Simulation summary

A Zn atom (bonded to 3 O; to 4 O without the defect; 2.09 Å from the defect) at an O vacancy with one H 3.4 Å away (charge +1; as H on metal; the missing O was bonded to 2 Ga and 1 Zn; the metals nearest to the vacant site are Ga at 1.7 Å, Ga at 2.0 Å, Zn at 2.1 Å, Ga at 3.3 Å and Zn at 3.4 Å) in Ga-Zn-O in the amorphous phase (Ga:Zn at. ratio 2:1) was studied in HSE06 on r2SCAN geometries (remark: such values missed their lab check; a learned potential made the glass), where its quadrupole coupling C_Q of ⁶⁷Zn equals 53.0 MHz.

Interstitial As in monoclinic HfO2 (space group P21/c) (charge +3) was studied in PBEsol, where its distance from As to O (the nearest O) equals 1.76 Å, its stretching force constant between As and O (the nearest O) equals 20.4 eV/Å², its distance from As to O (the 2nd nearest O) equals 1.80 Å, its stretching force constant between As and O (the 2nd nearest O) equals 15.5 eV/Å², its distance from As to O (the 3rd nearest O) equals 1.82 Å and its stretching force constant between As and O (the 3rd nearest O) equals 13.1 eV/Å².